Relaxed structures from a DFT study of Na on Cd's site next to a vacancy of Cd in CdTe (F-43m)

They can include metastable forms and reference structures, such as a clean host or a free molecule. Learned potentials proposed many of the starting structures, and made any amorphous part.

A periodic cell (Cd126NaTe128, charge -3), relaxed in HSE06:
255
Lattice="-13.1276 13.1276 13.1276 13.1276 -13.1276 13.1276 13.1276 13.1276 -13.1276" pbc="T T T"
Cd 13.191 9.872 -9.857
Cd 9.871 13.192 -9.857
Te 8.206 8.206 -8.203
Te 14.773 8.182 -8.18
Te 11.488 11.488 -8.218
Te 8.182 14.774 -8.18
Cd 13.127 6.555 -6.554
Cd 9.86 9.861 -6.58
Cd 6.555 13.128 -6.554
Cd 6.568 6.568 -6.547
Te 8.188 4.913 -4.907
Te 14.766 4.91 -4.91
Te 4.913 8.189 -4.907
Te 11.483 8.204 -4.923
Te 8.204 11.484 -4.923
Te 4.91 14.767 -4.911
Cd 13.109 3.278 -3.27
Cd 19.719 3.267 -3.268
Cd 9.827 6.564 -3.287
Cd 16.413 6.56 -3.279
Cd 6.563 9.828 -3.287
Cd 13.13 9.851 -3.296
Cd 3.278 13.11 -3.271
Cd 9.851 13.13 -3.296
Cd 6.56 16.413 -3.28
Cd 3.267 19.719 -3.269
Cd 6.448 3.375 -3.196
Cd 3.374 6.449 -3.196
Te 8.154 1.643 -1.637
Te 14.769 1.639 -1.638
Te 21.36 1.646 -1.638
Te 1.992 1.994 -1.585
Te 11.468 4.916 -1.635
Te 18.055 4.92 -1.641
Te 1.642 8.155 -1.637
Te 8.212 8.212 -1.637
Te 14.763 8.204 -1.642
Te 4.916 11.469 -1.635
Te 11.489 11.49 -1.643
Te 1.639 14.77 -1.639
Te 8.204 14.764 -1.643
Te 4.92 18.056 -1.642
Te 1.645 21.36 -1.638
Te 4.795 4.797 -1.48
Na 0.183 0.184 -0.144
Cd 6.495 6.496 -0.117
Cd 13.111 0.007 0.003
Cd 19.731 0.006 -0.003
Cd 9.777 3.28 -0.001
Cd 16.417 3.279 0.003
Cd 13.112 6.558 -0.006
Cd 3.279 9.778 -0.002
Cd 9.843 9.844 -0.002
Cd 0.007 13.112 0.003
Cd 6.558 13.112 -0.006
Cd 3.279 16.417 0.003
Cd 0.005 19.732 -0.003
Cd 6.439 0.083 0.086
Cd 0.083 6.44 0.086
Te 4.764 1.776 1.51
Te 1.775 4.765 1.51
Te 8.18 -1.625 1.628
Te 14.77 -1.633 1.634
Te 21.351 -1.637 1.648
Te 11.467 1.643 1.634
Te 18.061 1.639 1.641
Te 8.163 4.922 1.638
Te 14.766 4.921 1.639
Te -1.626 8.181 1.628
Te 4.921 8.164 1.638
Te 11.482 8.201 1.646
Te 1.643 11.468 1.633
Te 8.2 11.483 1.646
Te -1.633 14.771 1.634
Te 4.921 14.766 1.639
Te 1.639 18.061 1.64
Te -1.637 21.352 1.648
Te 1.7 -1.66 1.699
Te -1.66 1.701 1.699
Cd 3.385 0.04 3.197
Cd 6.465 3.176 3.186
Cd 0.04 3.385 3.198
Cd 3.175 6.467 3.186
Cd 6.565 -3.269 3.287
Cd 13.125 -3.273 3.275
Cd 19.71 -3.269 3.274
Cd 9.817 -0.003 3.278
Cd 16.419 0 3.282
Cd 13.114 3.271 3.271
Cd 19.705 3.292 3.282
Cd 9.809 6.535 3.255
Cd -3.269 6.565 3.287
Cd 16.404 6.568 3.284
Cd -0.003 9.818 3.278
Cd 6.534 9.809 3.255
Cd 13.119 9.843 3.288
Cd -3.273 13.125 3.275
Cd 3.27 13.114 3.271
Cd 9.843 13.12 3.287
Cd 0 16.42 3.282
Cd 6.567 16.405 3.284
Cd -3.269 19.71 3.274
Cd 3.291 19.706 3.282
Te 8.21 -4.926 4.926
Te 14.77 -4.907 4.908
Te 4.941 -1.638 4.941
Te 11.481 -1.638 4.92
Te 18.048 -1.647 4.927
Te 1.645 1.645 4.873
Te 14.767 1.639 4.921
Te 8.192 1.652 4.911
Te -1.638 4.942 4.941
Te 4.917 4.918 4.883
Te 11.481 4.918 4.91
Te 18.046 4.927 4.926
Te -4.926 8.211 4.926
Te 1.651 8.194 4.911
Te 8.197 8.198 4.913
Te 14.773 8.211 4.927
Te -1.638 11.482 4.92
Te 4.917 11.482 4.91
Te 11.487 11.488 4.929
Te -4.908 14.77 4.908
Te 1.639 14.767 4.921
Te 8.211 14.774 4.927
Te -1.647 18.049 4.927
Te 4.927 18.047 4.926
Cd 0.025 0.026 6.505
Cd 3.273 3.273 6.497
Cd 9.832 3.275 6.548
Cd 6.535 6.536 6.525
Cd 13.123 6.554 6.548
Cd 3.275 9.833 6.548
Cd 6.554 13.123 6.548
Cd 6.575 -6.569 6.572
Cd 13.157 -6.564 6.572
Cd 3.292 -3.274 6.552
Cd 9.855 -3.29 6.574
Cd 16.419 -3.299 6.58
Cd 6.578 0 6.56
Cd 13.128 -0.009 6.568
Cd -3.274 3.293 6.552
Cd 16.406 3.284 6.566
Cd -6.57 6.576 6.572
Cd 0 6.579 6.56
Cd 9.834 9.835 6.556
Cd -3.291 9.856 6.574
Cd -0.009 13.129 6.568
Cd -6.565 13.158 6.572
Cd -3.299 16.42 6.58
Cd 3.283 16.407 6.567
Te 8.214 -8.204 8.212
Te 14.771 -8.175 8.199
Te 4.925 -4.926 8.209
Te 11.489 -4.928 8.207
Te 14.763 -1.651 8.21
Te 1.636 -1.635 8.192
Te 8.215 -1.641 8.215
Te -1.636 1.637 8.192
Te 4.918 1.647 8.19
Te 11.486 1.644 8.203
Te -4.926 4.926 8.209
Te 1.646 4.919 8.19
Te 8.197 4.922 8.195
Te 14.77 4.928 8.206
Te -8.205 8.214 8.212
Te -1.641 8.216 8.215
Te 4.921 8.198 8.196
Te 11.481 8.185 8.181
Te -4.929 11.49 8.207
Te 1.644 11.487 8.203
Te 8.184 11.482 8.182
Te -8.176 14.772 8.199
Te -1.652 14.764 8.21
Te 4.927 14.77 8.207
Cd 6.574 -3.288 9.849
Cd 3.284 0.002 9.824
Cd 0.002 3.285 9.824
Cd 6.558 3.276 9.831
Cd 13.124 3.288 9.847
Cd -3.288 6.575 9.849
Cd 3.276 6.558 9.831
Cd 9.838 6.566 9.835
Cd 6.565 9.838 9.835
Cd 13.082 9.863 9.845
Cd 3.287 13.125 9.847
Cd 9.863 13.082 9.846
Cd 9.892 -6.601 9.88
Cd 13.155 -3.329 9.872
Cd 9.859 -0.006 9.854
Cd -6.601 9.893 9.88
Cd -0.007 9.86 9.855
Cd -3.33 13.156 9.872
Te 11.523 -8.23 11.478
Te 8.213 -4.929 11.482
Te 11.496 -1.653 11.487
Te 4.921 -1.638 11.482
Te 1.64 1.641 11.479
Te 8.206 1.643 11.486
Te -1.639 4.922 11.482
Te 4.915 4.916 11.483
Te 11.49 4.935 11.488
Te -4.93 8.214 11.482
Te 1.642 8.207 11.485
Te 8.19 8.19 11.485
Te -8.231 11.524 11.479
Te -1.654 11.496 11.487
Te 4.934 11.49 11.488
Te 11.465 11.465 11.462
Cd 6.565 -6.555 13.131
Cd 3.274 -3.274 13.125
Cd 9.863 -3.306 13.136
Cd 0.001 0.002 13.125
Cd 6.565 -0.001 13.129
Cd -3.275 3.274 13.125
Cd 3.277 3.278 13.129
Cd 9.849 3.29 13.124
Cd -6.555 6.565 13.13
Cd -0.001 6.566 13.129
Cd 6.557 6.557 13.124
Cd 3.29 9.85 13.124
Cd -3.307 9.864 13.136
Cd 9.863 9.863 13.086
Cd 9.897 -9.836 13.166
Cd -9.836 9.897 13.166
Te 8.192 -8.182 14.771
Te 4.914 -4.913 14.767
Te 1.638 -1.636 14.774
Te 8.21 -1.647 14.763
Te -1.637 1.639 14.774
Te 4.922 1.64 14.772
Te -4.914 4.914 14.767
Te 1.639 4.923 14.772
Te 8.208 4.926 14.769
Te -8.182 8.192 14.771
Te -1.647 8.21 14.763
Te 4.925 8.208 14.769
Cd 6.56 -3.276 16.416
Cd 3.275 0.008 16.431
Cd 0.007 3.276 16.431
Cd 6.563 3.291 16.418
Cd -3.276 6.56 16.416
Cd 3.29 6.564 16.418
Te 4.926 -1.637 18.055
Te 1.645 1.645 18.071
Te -1.638 4.927 18.055
Te 4.926 4.926 18.053
Cd 3.269 -3.255 19.718
Cd -0.001 0 19.73
Cd -3.256 3.27 19.718
Cd 3.291 3.291 19.749
Te 1.646 -1.632 21.357
Te -1.632 1.646 21.357
Cd 3.162 0.145 23.052
Cd 0.144 3.163 23.052

A periodic cell (Cd126NaTe128, charge -1), relaxed in DD-r2SCAN (13.3% exact exchange):
255
Lattice="-13.0835 13.0835 13.0835 13.0835 -13.0835 13.0835 13.0835 13.0835 -13.0835" pbc="T T T"
Te 14.715 8.17 -8.169
Te 11.475 11.456 -8.209
Cd 9.823 9.837 -6.575
Cd 9.823 16.31 -6.588
Cd 13.075 6.544 -6.533
Cd 6.542 6.566 -6.539
Te 8.164 17.921 -4.958
Te 8.17 4.93 -4.903
Te 14.732 4.913 -4.914
Te 11.453 8.214 -4.926
Te 8.175 11.446 -4.922
Cd 13.096 3.281 -3.272
Cd 19.625 3.288 -3.277
Cd 3.271 6.565 -3.27
Cd 9.801 6.594 -3.298
Cd 16.37 6.554 -3.285
Cd 6.536 9.816 -3.272
Cd 13.106 9.826 -3.282
Cd 9.819 13.072 -3.286
Cd 6.53 16.307 -3.294
Cd 3.274 19.62 -3.267
Cd 6.667 3.3 -3.118
Te 11.512 5.017 -1.697
Te 4.883 11.459 -1.658
Te 4.883 17.928 -1.658
Te 14.69 1.629 -1.619
Te 21.261 1.65 -1.632
Te 17.983 4.908 -1.635
Te 4.911 4.951 -1.63
Te 8.17 8.193 -1.626
Te 14.751 8.205 -1.643
Te 11.46 11.448 -1.64
Te 8.179 14.698 -1.642
Te 1.723 21.317 -1.6
Te 8.151 1.619 -1.496
Te 1.645 1.713 -1.535
Cd 9.957 3.311 -0.122
Cd 19.613 0.025 0.012
Cd 16.326 3.277 -0.002
Cd 6.585 6.515 0.044
Cd 0.002 6.566 0.001
Cd 13.124 6.583 0.017
Cd 3.269 9.816 -0.005
Cd 9.827 9.811 0.002
Cd 6.532 13.067 -0.009
Cd 3.247 16.307 -0.011
Cd 9.829 16.313 0
Cd 6.546 19.5 0.005
Cd 0.041 19.653 -0.011
Cd 0.031 26.117 0.026
Cd 12.991 0.061 0.066
Cd 3.423 3.3 0.126
Te 14.671 -1.626 1.638
Te -1.605 1.637 1.623
Te 5.045 1.619 1.61
Te 17.974 1.654 1.644
Te 8.181 4.842 1.64
Te 1.638 4.93 1.628
Te 4.915 8.193 1.629
Te 17.989 8.169 1.643
Te 1.619 11.446 1.634
Te 8.178 11.446 1.636
Te 4.899 14.698 1.638
Te 1.583 17.921 1.623
Te -1.612 21.269 1.631
Na 8.216 1.009 1.675
Te 11.317 1.601 1.661
Te 14.703 4.905 1.651
Te 11.45 8.182 1.653
Te 8.202 17.924 1.661
Te 4.836 20.994 1.69
Cd 22.912 -0.002 3.242
Cd 3.366 0.104 3.225
Cd 12.987 3.218 3.199
Cd 9.79 6.495 3.249
Cd 0.051 22.912 3.242
Cd 19.611 -3.261 3.264
Cd 16.3 0.016 3.259
Cd 0.027 3.281 3.271
Cd 19.608 3.287 3.282
Cd 16.344 6.529 3.277
Cd -3.278 6.551 3.283
Cd 3.243 6.594 3.26
Cd -0.034 9.837 3.282
Cd 6.543 9.811 3.286
Cd 13.099 9.802 3.282
Cd 3.255 13.072 3.278
Cd 9.816 13.072 3.275
Cd -0.047 16.31 3.282
Cd 6.542 16.313 3.288
Cd -3.26 19.634 3.265
Cd 12.977 -3.149 3.371
Cd 6.419 3.311 3.416
Cd 3.167 19.466 3.363
Te 11.228 -1.452 4.687
Te 8.202 1.601 4.776
Te 21.264 -4.893 4.891
Te 8.181 -4.846 4.862
Te 4.926 -1.633 4.863
Te 17.963 -1.631 4.883
Te 1.654 1.643 4.9
Te 14.664 1.642 4.889
Te 21.253 1.611 4.875
Te -1.631 4.906 4.899
Te 11.445 4.906 4.904
Te 17.986 4.924 4.937
Te -4.911 8.185 4.931
Te 1.615 8.214 4.912
Te 8.194 8.182 4.909
Te 14.738 8.185 4.938
Te 4.901 11.448 4.918
Te 11.46 11.443 4.919
Te -1.668 11.456 4.934
Te -4.919 14.721 4.938
Te 1.624 14.708 4.919
Te 8.192 14.697 4.931
Te 4.924 17.936 4.949
Te -1.644 17.989 4.911
Te 4.844 5.017 4.971
Cd 9.912 -3.149 6.436
Cd 12.942 -0.082 6.401
Cd 9.74 3.218 6.446
Cd 13.082 -6.524 6.541
Cd 3.307 -3.255 6.507
Cd 16.316 -3.26 6.523
Cd 0.024 0.003 6.524
Cd 19.61 -0.017 6.52
Cd 6.607 0.061 6.45
Cd 16.314 3.25 6.513
Cd 0.008 6.544 6.534
Cd 13.076 6.521 6.535
Cd 3.269 3.28 6.555
Cd -6.554 6.57 6.583
Cd 6.558 6.583 6.583
Cd -3.301 9.828 6.594
Cd 3.259 9.826 6.565
Cd 9.823 9.802 6.558
Cd -6.516 13.034 6.573
Cd -0.019 13.086 6.566
Cd 6.542 13.07 6.561
Cd 3.272 16.318 6.573
Cd -3.271 16.365 6.57
Te 11.42 -4.882 8.136
Te 8.179 -1.626 8.13
Te 14.657 -1.615 8.116
Te 4.922 1.629 8.149
Te 11.43 1.642 8.123
Te 17.965 1.615 8.148
Te 14.722 -8.171 8.181
Te 4.921 -4.899 8.159
Te 17.974 -4.883 8.161
Te 1.659 -1.635 8.157
Te -1.624 1.624 8.166
Te 1.627 4.913 8.19
Te 8.192 4.905 8.162
Te 14.723 4.909 8.182
Te -1.628 8.17 8.174
Te 4.898 8.205 8.21
Te 11.479 8.185 8.197
Te 1.615 11.449 8.201
Te 8.188 11.442 8.196
Te -1.642 14.727 8.197
Te 4.909 14.694 8.207
Te -8.077 14.797 8.187
Te -8.142 8.234 8.265
Te -4.91 11.447 8.268
Cd -3.179 6.383 9.71
Cd 9.801 -6.511 9.784
Cd 13.064 -3.26 9.775
Cd 6.567 -3.247 9.775
Cd 3.303 -0.001 9.789
Cd 9.8 0.016 9.759
Cd 16.307 -0.02 9.766
Cd 0.031 3.235 9.814
Cd 13.054 3.25 9.773
Cd 6.539 3.277 9.785
Cd 9.818 6.529 9.803
Cd 3.256 6.554 9.829
Cd -0.036 9.829 9.849
Cd 6.537 9.829 9.847
Cd 3.246 13.083 9.846
Cd 9.812 13.101 9.816
Cd 13.08 -9.771 9.852
Cd 13.087 9.802 9.872
Cd -3.318 13.187 9.908
Cd -6.439 9.754 9.981
Te 8.165 -4.899 11.441
Te 14.702 -4.882 11.433
Te 4.933 -1.627 11.439
Te 11.424 -1.631 11.422
Te 14.689 1.615 11.424
Te 8.185 1.654 11.433
Te 4.906 4.908 11.442
Te 11.478 4.924 11.445
Te -4.852 7.91 11.379
Te 8.184 8.169 11.448
Te 11.427 -8.14 11.451
Te 1.665 1.611 11.451
Te -1.593 4.853 11.466
Te 1.617 8.184 11.463
Te -1.68 11.451 11.469
Te 4.896 11.457 11.475
Te 11.447 11.459 11.459
Te -7.52 11.361 12.106
Cd -3.337 9.685 12.939
Cd 9.822 -9.808 13.091
Cd 6.542 -6.543 13.079
Cd 3.304 -3.255 13.079
Cd 9.805 -3.261 13.07
Cd 0.019 -0.014 13.085
Cd 6.553 0.025 13.072
Cd 13.061 -0.017 13.068
Cd 3.264 3.288 13.084
Cd 9.823 3.288 13.067
Cd 6.537 6.541 13.084
Cd -0.045 6.583 13.109
Cd 3.232 9.837 13.11
Cd 9.81 9.803 13.088
Cd -9.645 9.754 13.187
Te -5.562 11.165 14.064
Te 8.177 -8.174 14.726
Te 11.432 -4.893 14.722
Te 1.654 -1.641 14.73
Te 8.165 -1.633 14.717
Te -1.611 1.614 14.734
Te 11.416 1.611 14.712
Te 4.909 1.651 14.72
Te 1.615 4.919 14.715
Te 8.184 4.91 14.72
Te -1.681 8.237 14.723
Te 4.898 8.184 14.708
Te -11.358 11.447 14.716
Te 8.175 11.45 14.707
Cd -3.286 6.562 16.34
Cd 3.241 6.573 16.344
Cd -6.687 9.685 16.289
Cd 6.546 -3.281 16.353
Cd 3.274 0.017 16.355
Cd 9.783 -0.002 16.371
Cd 0.004 3.278 16.369
Cd 6.549 3.276 16.364
Te 4.917 -1.625 17.989
Te 1.655 1.649 18.016
Te -1.641 4.92 17.985
Te 4.909 4.943 17.969
Te 1.593 8.201 17.963
Cd 3.329 -3.281 19.63
Cd -0.002 0.003 19.623
Cd -3.257 3.278 19.63
Cd 3.31 3.312 19.622
Cd -6.517 6.583 19.581
Te -4.911 4.919 21.241
Te 1.654 -1.648 21.28
Te -1.61 1.649 21.281
Cd 2.951 0.432 22.577

A periodic cell (Cd126NaTe128, charge -3), relaxed in DD-r2SCAN (13.3% exact exchange):
255
Lattice="-13.0835 13.0835 13.0835 13.0835 -13.0835 13.0835 13.0835 13.0835 -13.0835" pbc="T T T"
Cd 13.146 9.838 -9.823
Cd 9.838 13.146 -9.823
Te 8.176 8.176 -8.173
Te 14.722 8.154 -8.151
Te 11.447 11.448 -8.189
Te 8.153 14.722 -8.151
Cd 9.825 9.826 -6.556
Cd 6.543 6.544 -6.521
Cd 13.082 6.533 -6.53
Cd 6.532 13.082 -6.53
Te 8.158 4.894 -4.887
Te 14.716 4.893 -4.893
Te 4.893 8.159 -4.887
Te 11.443 8.175 -4.905
Te 8.174 11.444 -4.905
Te 4.893 14.717 -4.893
Cd 13.065 3.267 -3.258
Cd 19.653 3.258 -3.258
Cd 9.792 6.54 -3.274
Cd 16.358 6.54 -3.269
Cd 6.539 9.792 -3.274
Cd 13.085 9.818 -3.285
Cd 3.266 13.065 -3.259
Cd 9.817 13.085 -3.285
Cd 6.539 16.358 -3.269
Cd 3.258 19.654 -3.258
Cd 6.422 3.363 -3.18
Cd 3.362 6.422 -3.18
Te 8.126 1.637 -1.632
Te 14.72 1.634 -1.633
Te 21.289 1.642 -1.633
Te 1.98 1.981 -1.573
Te 11.429 4.899 -1.628
Te 17.995 4.905 -1.637
Te 1.636 8.126 -1.632
Te 8.186 8.187 -1.629
Te 14.714 8.177 -1.636
Te 4.898 11.43 -1.628
Te 11.452 11.452 -1.637
Te 1.633 14.721 -1.633
Te 8.176 14.714 -1.636
Te 4.904 17.995 -1.637
Te 1.641 21.289 -1.633
Te 4.78 4.78 -1.465
Na 0.177 0.177 -0.139
Cd 6.476 6.477 -0.114
Cd 13.067 0.008 0.002
Cd 19.667 0.006 -0.003
Cd 9.741 3.269 -0.001
Cd 16.363 3.269 0.003
Cd 13.068 6.536 -0.005
Cd 3.269 9.742 -0.001
Cd 9.813 9.813 0.001
Cd 0.008 13.068 0.002
Cd 6.535 13.068 -0.005
Cd 3.268 16.363 0.003
Cd 0.005 19.667 -0.003
Cd 6.413 0.086 0.085
Cd 0.086 6.414 0.085
Te 4.743 1.777 1.499
Te 1.776 4.743 1.499
Te 8.15 -1.617 1.62
Te 14.721 -1.626 1.627
Te 21.279 -1.632 1.644
Te 11.428 1.639 1.627
Te 18.001 1.633 1.635
Te 8.137 4.908 1.635
Te 14.717 4.905 1.633
Te 4.907 8.138 1.635
Te -1.617 8.15 1.62
Te 11.446 8.174 1.642
Te 1.638 11.428 1.627
Te 8.174 11.446 1.642
Te -1.627 14.721 1.627
Te 4.904 14.718 1.633
Te 1.633 18.001 1.635
Te -1.633 21.28 1.644
Te 1.691 -1.652 1.693
Te -1.653 1.692 1.693
Cd 3.374 0.045 3.183
Cd 6.441 3.166 3.172
Cd 0.044 3.374 3.183
Cd 3.165 6.442 3.172
Cd 9.777 6.515 3.246
Cd 6.514 9.778 3.246
Cd 6.54 -3.254 3.274
Cd 13.079 -3.26 3.263
Cd 19.643 -3.259 3.265
Cd 9.781 -0.001 3.265
Cd 16.365 0 3.272
Cd 13.07 3.259 3.259
Cd 19.641 3.28 3.27
Cd -3.255 6.54 3.274
Cd 16.351 6.546 3.272
Cd -0.001 9.782 3.266
Cd 13.077 9.812 3.278
Cd -3.26 13.08 3.263
Cd 3.259 13.071 3.259
Cd 9.811 13.077 3.278
Cd -0.001 16.365 3.272
Cd 6.545 16.351 3.272
Cd -3.259 19.644 3.265
Cd 3.279 19.642 3.27
Te 8.181 -4.906 4.907
Te 14.719 -4.889 4.89
Te 4.923 -1.628 4.923
Te 11.441 -1.629 4.901
Te 17.987 -1.642 4.912
Te 1.639 1.64 4.856
Te 8.164 1.65 4.893
Te 14.717 1.634 4.904
Te -1.629 4.923 4.923
Te 4.903 4.903 4.867
Te 11.445 4.902 4.894
Te 17.987 4.91 4.909
Te -4.906 8.181 4.907
Te 1.649 8.164 4.893
Te 8.172 8.173 4.899
Te 14.726 8.184 4.911
Te -1.63 11.441 4.901
Te 4.901 11.445 4.894
Te 11.451 11.451 4.914
Te -4.889 14.719 4.89
Te 1.633 14.718 4.904
Te 8.184 14.726 4.911
Te -1.643 17.987 4.912
Te 4.909 17.988 4.908
Cd 6.552 -6.544 6.548
Cd 13.112 -6.54 6.55
Cd 3.279 -3.261 6.528
Cd 9.82 -3.276 6.549
Cd 0.024 0.025 6.482
Cd 6.556 0.003 6.536
Cd 13.083 -0.008 6.545
Cd -3.261 3.28 6.528
Cd 3.262 3.263 6.472
Cd 9.799 3.266 6.526
Cd 16.352 3.272 6.544
Cd 6.515 6.515 6.503
Cd 13.081 6.533 6.526
Cd -6.545 6.552 6.548
Cd 0.003 6.556 6.537
Cd -3.277 9.82 6.55
Cd 3.266 9.799 6.526
Cd 9.804 9.804 6.536
Cd -6.54 13.113 6.55
Cd -0.008 13.084 6.545
Cd 6.532 13.082 6.526
Cd 3.272 16.353 6.544
Cd 16.363 -3.29 6.56
Cd -3.29 16.364 6.56
Te 8.185 -8.173 8.183
Te 14.718 -8.146 8.173
Te 4.907 -4.907 8.18
Te 11.449 -4.909 8.177
Te 1.63 -1.629 8.164
Te 8.187 -1.632 8.186
Te 14.712 -1.645 8.182
Te -1.63 1.63 8.165
Te 4.901 1.643 8.162
Te 11.448 1.64 8.175
Te -4.907 4.907 8.18
Te 1.643 4.902 8.163
Te 8.171 4.907 8.169
Te 14.722 4.911 8.179
Te -8.174 8.185 8.183
Te -1.633 8.187 8.186
Te 4.906 8.171 8.169
Te 11.445 8.158 8.155
Te -4.909 11.449 8.177
Te 1.64 11.448 8.175
Te 8.157 11.446 8.155
Te -8.147 14.719 8.173
Te -1.645 14.713 8.183
Te 4.911 14.722 8.179
Cd 9.859 -6.577 9.845
Cd 6.551 -3.275 9.814
Cd 13.11 -3.318 9.838
Cd 3.273 0.003 9.79
Cd 9.826 -0.005 9.821
Cd 0.002 3.274 9.79
Cd 6.536 3.266 9.798
Cd 13.081 3.278 9.814
Cd 3.266 6.536 9.798
Cd 9.805 6.546 9.803
Cd -3.276 6.551 9.814
Cd -0.005 9.826 9.821
Cd 6.545 9.806 9.803
Cd 13.04 9.831 9.813
Cd -6.578 9.859 9.845
Cd 9.831 13.04 9.813
Cd -3.319 13.111 9.838
Cd 3.278 13.081 9.814
Te 11.485 -8.202 11.438
Te 8.185 -4.911 11.441
Te 4.905 -1.632 11.443
Te 11.458 -1.647 11.447
Te 1.635 1.636 11.441
Te 8.179 1.638 11.447
Te -1.632 4.905 11.443
Te 4.899 4.9 11.446
Te 11.452 4.919 11.45
Te -4.912 8.186 11.441
Te 1.638 8.179 11.447
Te 8.162 8.163 11.448
Te 11.428 11.429 11.427
Te -8.203 11.485 11.438
Te -1.648 11.458 11.447
Te 4.919 11.452 11.45
Cd 9.83 9.831 13.044
Cd 9.867 -9.803 13.121
Cd 6.543 -6.532 13.085
Cd 3.263 -3.262 13.081
Cd 9.832 -3.296 13.09
Cd 0.003 0.003 13.082
Cd 6.544 -0.001 13.086
Cd -3.263 3.263 13.081
Cd 3.266 3.267 13.086
Cd 9.816 3.28 13.08
Cd -6.533 6.544 13.085
Cd -0.001 6.544 13.085
Cd 6.535 6.535 13.082
Cd -3.297 9.833 13.09
Cd 3.28 9.817 13.08
Cd -9.804 9.867 13.121
Te 8.165 -8.155 14.719
Te 4.898 -4.897 14.717
Te 1.634 -1.63 14.726
Te 8.184 -1.642 14.712
Te -1.63 1.635 14.725
Te 4.906 1.634 14.723
Te -4.897 4.898 14.717
Te 1.634 4.907 14.723
Te 8.18 4.909 14.721
Te -8.155 8.166 14.719
Te -1.643 8.184 14.712
Te 4.908 8.18 14.721
Cd 6.54 -3.266 16.36
Cd 3.265 0.008 16.378
Cd 0.008 3.266 16.378
Cd 6.541 3.279 16.365
Cd -3.267 6.541 16.36
Cd 3.279 6.541 16.365
Te 4.912 -1.632 17.994
Te 1.64 1.641 18.013
Te -1.633 4.913 17.994
Te 4.907 4.908 17.995
Cd 3.262 -3.244 19.652
Cd 0.001 0.001 19.667
Cd -3.245 3.262 19.652
Cd 3.279 3.28 19.688
Te 1.643 -1.627 21.285
Te -1.627 1.643 21.285
Cd 3.149 0.144 22.976
Cd 0.144 3.15 22.976
